Simulation summary

According to r2SCAN on HSE06 geometries, a substitutional technetium impurity at the aluminum site in w-aluminum nitride (charge +2, spin 1, about C3v symmetry, nucleus: N with 4 Al at 1.87 to 1.90 Å, 3.7 Å from the atom with the most spin, mean of 6 alike) (remark: in a test radical the isotropic part was over 25% off the all-electron value) has an isotropic ¹⁴N hfcc of 0.47 MHz and a ¹⁴N dipolar HFCC A_dip (A∥ = A_iso + 2A_dip) of 0.14 MHz.

At the PBEsol on HSE06 geometries level, a nitrogen-on-boron antisite defect in c-boron nitride (charge -1, spin 1/2, about Cs symmetry, nucleus: N with 1 N at 1.43 Å and 3 B at 1.54 to 1.61 Å, 2.87 Å from the atom with the most spin, mean of 2 alike) shows an isotropic ¹⁴N hfcc of 3.81 MHz, a ¹⁴N dipolar HFCC A_dip (A∥ = A_iso + 2A_dip) of 2.80 MHz, a ¹⁴N quadrupole coupling constant e²qQ/h of 3.62 MHz and a Voronoi spin population of the atom of 0.041 electrons.